Compound; System; Method; Z*(Tb), mean [e]; Z*(Hf), mean [e]; Z*(Zr), mean [e]; Z*(O), mean [e]
Tb-doped monoclinic Hf0.5Zr0.5O2 (P21/c) with Tb on 18.8% of cation sites and charge-compensating vacancies on 4.69% of O sites; fully relaxed, single Hf13Zr13Tb6O61 SQS; r²SCAN+rVV10; 3.93; 5.13; 5.12; -2.57